First-principles data

interstitial O near the interface of amorphous Al2O3 on amorphous InGaZn4O7, 6.7 Å into the amorphous InGaZn4O7 from interface 1, bonded to 2 O at charge +2, bonded to 1 Ga + 1 In + 2 Zn at charge -2 by HSE06 (remark: one site in one model; a metastable level; the glass itself may hold the carrier; this method missed its lab check; includes rebonding) -> mass-weighted displacement ΔQ between the charge states (0/-1) 13.8 amu^½ Å
niobium disilicide (NbSi₂) [No. 180], Rh diffusion by exchange with a vacancy, substitutional on the Si site, paired with V_Si by optB86b-vdW on r²SCAN geometries (remark: the same calculation in r2SCAN missed its lab check) -> activation energy of diffusion at a fixed vacancy concentration 0.45 eV
additional nickel atom in the amorphous Zr₂Al₂O₇ matrix, -1 charge state, Fermi level at the middle of the gap, averaged over supercells using the most stable site in each by HSE06 on r²SCAN geometries (remark: not checked against measurements; a learned potential made the glass; charge or spin leaves the guest in some cells) -> solution energy (against a free Ni atom) 0.28 eV
interstitial O near the interface of Si4O5N2 on Si(001), 0.6 Å into the Si from interface 1, bonded to 2 Si at charge 0 by TASK (remark: one site in one model; shallow levels aren't counted) -> stable charge across the gap of Si 0.00 e
Ga-Zn-O in the amorphous phase (Ga:Zn at. ratio 2:1), Ga atom (bonded to 4 O; 2.02 Å from the defect) at an O vacancy (charge +2; the missing O was bonded to 3 Ga; nearest metals Ga at 2.0 Å, Ga at 2.5 Å, Ga at 3.1 Å, Ga at 3.5 Å and Ga at 3.5 Å) by HSE06 on r²SCAN geometries (remark: such values missed their lab check; a learned potential made the glass; the sign means little, as η is near 1) -> quadrupole coupling C_Q of ⁷¹Ga -29.7 MHz
molybdenum (Mo) [No. 229], randomly distributed S_Mo substitutional defects, 3.0 for every 100 atomic sites of the perfect crystal by r²SCAN on PBEsol geometries -> density of states at the Fermi level 0.57 states/(eV atom)
clean Si(001)-(2×1) capped with a single atomic layer of Sb, reaction Pb (adatom) + Sb (top layer) → Pb (top layer) + Sb (adatom) (incorporation of an adatom), 2.36 nm² surface cell by r²SCAN+rVV10 (remark: includes a rearrangement of the surface) -> mean length of the Pb atom's bonds to the host (in the top layer) 3.00 Å
acidic hydrolysis of Si(OH)₃-F with H₃O⁺ in aqueous solution (Si–F bond scission), extra explicit waters: 4, etchant: 1 M, mechanism: associative by DLPNO-CCSD(T)/CBS//B3LYP-D4 plus ωB97M-V/SMD solvation (remark: this method missed its lab check; probably too high, as the hydronium must stay beside the bond) -> Gibbs energy of the reactant complex relative to the separated reactants (25 °C) 22.9 kJ/mol, Gibbs energy of the first transition state relative to the separated reactants (Si-O forms, 25 °C) 51.5 kJ/mol, Gibbs energy of the intermediate relative to the separated reactants (adduct, 25 °C) 47.7 kJ/mol, Gibbs energy of the second transition state relative to the separated reactants (Si-F breaks and 3 H transfers, 25 °C) 104.8 kJ/mol, Gibbs energy of the product complex relative to the separated reactants (25 °C) 62.0 kJ/mol
In-Zn-O in the amorphous phase (In:Zn at. ratio 1:1), O atom (neighbours Zn at 1.99 Å (which has 4 O), In at 2.13 Å (5 O), In at 2.14 Å (5 O), In at 2.15 Å (5 O); 2.81 Å from the defect) at an O vacancy (charge +2; the missing O was bonded to 3 In and 1 Zn; nearest metals In at 2.0 Å, Zn at 2.2 Å, In at 2.4 Å, In at 2.5 Å and In at 3.5 Å), 1 eV broadening, energies calibrated against the measured ZnO peak by r²SCAN with half a core hole (remark: such values missed their lab check; a learned potential made the glass) -> onset of the O K-edge absorption (where the cross-section reaches 0.25 Mb) 531.97 eV, centroid of the O K-edge absorption (over 528 to 548 eV) 538.35 eV, peak energy of the O K-edge absorption (1st of 2 peaks) 533.6 eV, peak energy of the O K-edge absorption (2nd of 2 peaks) 536.2 eV
tantalum heminitride (Ta₂N) [No. 162], Y diffusion by exchange with a vacancy, substitutional on the Ta site, paired with V_Ta by PBEsol on r²SCAN geometries (remark: not checked against measurements) -> solute-vacancy binding energy (positive if they attract) 0.11 eV
elementary step C₂H₅* → CH₃* + CH₂* on RuAl(110) with mixed Al/Ru termination by RPBE//rev-vdW-DF2 -> activation barrier from the adsorbed reactant 1.11 eV
tetragonal (P42/nmc) phase of ZrO₂ doped with Y on 12.5% of cation sites, with 3.12% of the O sites vacant for charge compensation, film constrained in plane to the (001) net of the polar phase, biaxially strained by -2%, own lowest-energy orientation, alloy modeled by one Zr₂₈Y₄O₆₂ SQS by r2SCAN (remark: the same calculation in r2SCAN+rVV10 missed its lab check) -> mean static permittivity (at fixed strain) 35.5, static permittivity normal to the film (at fixed strain, with its fourfold axis along the film's normal) 24.6, lowest principal static permittivity (at fixed strain) 24.5, middle principal static permittivity (at fixed strain) 37.0, highest principal static permittivity (at fixed strain) 45.0
rhodium replacing one titanium atom 4.5 Å below the silicon-terminated (021) face of C49-TiSi₂, b the longest axis and a the shortest by rev-vdW-DF2 (remark: the real surface would probably be partly covered by its own adatoms) -> height of Rh above the clean surface's top atoms -4.41 Å, displacement of Rh from the lattice site 0.30 Å, distance from Rh to the nearest Si 2.46 Å, Bader charge of Rh -0.81 e, largest displacement of a host atom 0.09 Å
amorphous In-Ga-Zn oxide (In:Ga:Zn = 1:2:1), O atom (bonded to 1 In and 2 Ga; 2.91 Å from the defect) at an O vacancy (charge +2; the missing O was bonded to 2 Ga and 2 Zn; nearest metals Ga at 2.1 Å, Zn at 2.2 Å, Zn at 2.5 Å, Ga at 2.6 Å and Ga at 3.4 Å) by LAK on r²SCAN geometries (remark: such values missed their lab check; a learned potential made the glass) -> quadrupole coupling C_Q of ¹⁷O 4.57 MHz
In-Zn-O in the amorphous phase (In:Zn at. ratio 1:5), O atom (neighbours Zn at 1.97 Å (which has 4 O), Zn at 1.98 Å (5 O), Zn at 2.07 Å (4 O), In at 2.16 Å (5 O); 2.86 Å from the defect) at an O vacancy (charge +2; the missing O was bonded to 2 In and 2 Zn; nearest metals In at 1.8 Å, Zn at 2.2 Å, Zn at 2.5 Å, In at 2.9 Å and Zn at 3.2 Å), 1 eV broadening, energies calibrated against the measured ZnO peak by r²SCAN with a full core hole (remark: such values missed their lab check; a learned potential made the glass) -> peak energy of the O K-edge absorption (5th of 5 peaks) 544.9 eV
H loss from Ta(CH₃)₃Cl₂* to give Ta(CH₂)(CH₃)₂Cl₂* and H* on the Al-terminated (110) facet of Al₃Ta already carrying 7.2 Cl adatoms per nm², surface cell area 1.4 nm² by r²SCAN+rVV10//rev-vdW-DF2 (remark: the same calculation in rev-vdW-DF2 missed its lab check on clean surfaces' barriers; the surface itself rearranges; the layer rearranges into a lower form than its reference; the layer has a lower arrangement that the search missed; counts from the reactant's rearranged layer; may include a further rebuilding of the surface; a lower path may have been missed) -> activation barrier from the adsorbed reactant 1.78 eV
tantalum(III) nitride (TaN) [No. 189], Li in an interstitial position by r2SCAN (remark: not checked against measurements; may not be converged with the cell's size) -> solution energy (against bulk Li) 4.81 eV
O migration toward the interior of iridium at its stepped (211) surface, 15.1 at./nm² of adsorbed O (11 per simulation cell), surface-to-subsurface migration of the weakest-bound atom between its most stable sites, final depth up to 2.15 Å, others as surface spectators by RPBE on rescaled rev-vdW-DF2 geometries (remark: not checked against measurements) -> overall barrier (without zero-point energy) 2.36 eV
cubic yttrium sesquioxide, Al substituting for Y adjacent to Al substituting for Y, charge +1, spin 1/2, on the Y site with 6 O at a mean 2.28 Å and the Y site with 6 O at a mean 2.28 Å, about C1 symmetry, nucleus: O with 1 Al at 1.85 Å and 3 Y at 2.34 to 2.38 Å, 2.48 Å from the atom with the most spin by r²SCAN on HSE06 geometries (remark: a lower, rearranged state exists) -> quadrupole coupling eQVzz/h of ¹⁷O -1.46 MHz, net spin on the atom (in its Voronoi cell) 0.119 electrons
amorphous In2O3, O atom (bonded to 3 In; 2.80 Å from the defect) at an O vacancy holding two H (charge +2; as one H on metal and a hydroxyl; the missing O was bonded to 3 In; nearest metals In at 2.2 Å, In at 2.3 Å, In at 2.4 Å, In at 3.2 Å and In at 3.2 Å) by r2SCAN (remark: such values missed their lab check; a learned potential made the glass) -> quadrupole coupling C_Q of ¹⁷O 6.08 MHz, field-gradient asymmetry η 0.33
binding of I⁻ to [GaI(H₂O)₅]²⁺ in aqueous solution to form [GaI₂(H₂O)₄]⁺ and H₂O by ωB97M-V/C-PCM//B3LYP-D4 with no outer waters (remark: the same calculation in ωB97M-V/SMD missed its lab check) -> log10 of the binding constant at 25 °C 2.9
freestanding (101)-oriented HfO₂ thin film 8 cation layers thick, cut from the ferroelectric orthorhombic Pca2_1 phase, polar axis along c, under -1.5% biaxial strain, clean surfaces by r²SCAN+rVV10 (remark: not checked against measurements; it may have no barrier to the lower form; only metastable) -> mean cation Bader charge in cation layer 1 (counted from the polarization's positive face) 2.56 e, mean cation Bader charge in cation layer 2 (counted from the polarization's positive face) 2.63 e, mean cation Bader charge in cation layer 3 (counted from the polarization's positive face) 2.64 e, mean cation Bader charge in cation layer 4 (counted from the polarization's positive face) 2.66 e, mean cation Bader charge in cation layer 5 (counted from the polarization's positive face) 2.66 e, mean cation Bader charge in cation layer 6 (counted from the polarization's positive face) 2.66 e
In-Ga-O in the amorphous phase (In:Ga at. ratio 2:1), In atom (bonded to 6 O; 3.81 Å from the defect) at an O vacancy holding two H (charge 0; as two H on metals; the missing O was bonded to 2 In and 2 Ga; nearest metals In at 1.9 Å, Ga at 2.1 Å, In at 2.1 Å, Ga at 2.9 Å and Ga at 3.4 Å) by r2SCAN (remark: such values missed their lab check, which had only other elements; a learned potential made the glass; includes a lasting rearrangement of the glass) -> quadrupole coupling C_Q of ¹¹⁵In 125 MHz, field-gradient asymmetry η 0.73
substitutional Ta on the W site in amorphous W₃₆Si₁₄N₅₀, mean value over the sites sampled by PBEsol on r²SCAN geometries (remark: not checked against measurements; a learned potential made the glass; some hops don't start from their lowest state; sites were chosen for an easy hop of the host's atom) -> binding energy to a neighbouring W vacancy (positive if they attract) 0.21 eV, barrier to hop into a neighbouring W vacancy 1.33 eV, activation energy of the vacancy hop relative to W's own (barrier difference less binding) -0.37 eV
clean Si(001)-2×1, strained by +1.5% in its plane, neutral P atom on Si's site, 2.44 nm² supercell by RPBE//r²SCAN+rVV10 (remark: r2SCAN+rVV10 missed its lab check; the reference's carrier lies at the surface, so it depends on that one's depth) -> segregation energy from the ninth atomic layer to the sixth atomic layer (negative if favourable) -0.11 eV
a single W adatom on monolayer h-BN under 3% of biaxial tension by rev-vdW-DF2 (remark: the same calculation in r2SCAN+rVV10 missed its lab check on metal adatoms; functionals disagree on its spin) -> adsorption energy from the free atom (negative if bound) -0.520 eV
I2* dissociation to 2 I* on W(110) by RPBE//rev-vdW-DF2 (remark: no saddle, as the path falls straight to the products; a reactant or product has no intact minimum) -> energy of the proposed path's top relative to the gas-phase reactant -1.68 eV
La₂O₃(0001) (hexagonal), starting from the bare surface, with 0.8 O per square nanometre exchanged for 2 Br apiece, 1.20 nm² surface cell by RPBE//r²SCAN+rVV10 -> shift of the vacuum level from the unmodified surface (against the potential deep in the slab) 0.82 eV
zinc monoxide (ZnO), P substituting for O, μ_tot(q = +1) = 0 μB, μ_tot(q = 0) = 1 μB by HISS (remark: one charge is never the lowest (negative U); a lower electronic state was found; one vibration describes it poorly; from an extrapolated curve; such barriers missed their lab check, and real ones can be far lower) -> classical capture barrier from the configuration-coordinate curves (hole capture at charge 0) 0.08 eV
amorphous mixed oxide of indium, gallium and zinc in the atomic proportions 3:2:1, O atom (bonded to 1 In, 1 Ga and 1 Zn; 2.57 Å from the defect) at an O vacancy (charge 0; the missing O was bonded to 1 In, 1 Ga and 1 Zn; nearest metals In at 1.8 Å, Ga at 2.5 Å, Zn at 2.6 Å, Zn at 2.7 Å and In at 3.3 Å) by LAK on r²SCAN geometries (remark: such values missed their lab check; a learned potential made the glass; it may ionize in a larger cell) -> quadrupole coupling C_Q of ¹⁷O 4.67 MHz
CH₂CH₂CH₂CH₂CH₂ ring adsorbed on Si/Ti-terminated Ti₅Si₃(0001) by optB88-vdW//rev-vdW-DF2 (remark: the same calculation in rev-vdW-DF2 missed its lab check on binding energies; the program warned about an electronic state) -> harmonic free energy of adsorption at 10 Pa (200 °C) 0.64 eV, harmonic free energy of adsorption at 10 Pa (300 °C) 0.91 eV, harmonic free energy of adsorption at 10 Pa (400 °C) 1.17 eV
gas-phase ligand-exchange reaction RuH₃(O)F + SiH₄ → RuH₄(O) + SiH₃F by transition-state theory with Eckart tunneling on ωB97M-V//ωB97X-D3(BJ) (remark: not checked against measurements; a species has a lower, rearranged form) -> log10 of the rate constant in cm³ molecule⁻¹ s⁻¹ (100 °C, high-pressure limit) -16.4, log10 of the rate constant in cm³ molecule⁻¹ s⁻¹ (200 °C, high-pressure limit) -15.7, log10 of the rate constant in cm³ molecule⁻¹ s⁻¹ (300 °C, high-pressure limit) -15.3, log10 of the rate constant in cm³ molecule⁻¹ s⁻¹ (400 °C, high-pressure limit) -14.9